DFT results

h-boron nitride [#194], Be incorporated on the B sublattice, at the measured lattice, charge -1, atom: B with 3 N at 1.40 to 1.47 Å, 2.5 Å from the defect by r²SCAN ΔSCF (remark: such values missed their lab check, which had only other elements) -> ΔE_B(B 1s) relative to the perfect crystal -1.41 eV, initial-state contribution to the B 1s core-level shift relative to the perfect crystal -1.42 eV, final-state contribution to the B 1s core-level shift relative to the perfect crystal 0.01 eV
bare α-Al2O3 (0001) substrate, B atom (in BCl2; bonded to 2 Cl, and to O of the surface) of the adsorbed product of the step BCl3 → BCl2* + Cl*, at a coverage of 0.73/nm² by PBEsol ΔSCF on r²SCAN+rVV10 geometries (remark: not checked against measurements; the product may have lower forms; less sure, as electrons probably drifted into a level that the hole pulls down) -> B 1s core-level shift with respect to B bound to 3 Cl atoms in gaseous BCl3 -0.43 eV
Ru(0001) with 1 ML of H in fcc sites, B atom (bonded to 4 H, and to 3 Ru of the surface) of intact adsorbed BH3, at a coverage of 0.99/nm² by RPBE ΔSCF on r²SCAN+rVV10 geometries (remark: not checked against measurements; a bond of the surface opens) -> XPS chemical shift of B 1s vs. B bonded to 3 H in BH3(g) (adsorbate-free surface work function added) -3.90 eV
4H-carborundum [#186], B incorporated on the Si sublattice next to Ge incorporated on the Si sublattice, 4H polytype, charge -1, on the Si site with 4 C at 1.89 to 1.90 Å, atom: B with 4 C at 1.74 to 1.79 Å, part of the defect by PBEsol ΔSCF on r²SCAN geometries (remark: such values missed their lab check, which had only other elements) -> B 1s core-level shift with respect to B_Si in the -1 charge state -0.03 eV
hydroxylated monoclinic HfO2(001) surface (7.6 bridging OH/nm²), B atom (in B2H6; bonded to 3 H, and to O of the surface) of reacted B2H6 (rearranged), at a coverage of 0.95/nm² by r²SCAN ΔSCF on r²SCAN+rVV10 geometries (remark: not checked against measurements; other products may be lower) -> B 1s XPS chemical shift referenced to the B atom bonded to B and 4 H in the free B2H6 molecule -1.86 eV, B 1s BE shift due to initial-state effects (ref. B bound to 4 H and B in B2H6 vapour) -0.10 eV, B 1s BE shift due to final-state effects (ref. B bound to 4 H and B in B2H6 vapour) -1.76 eV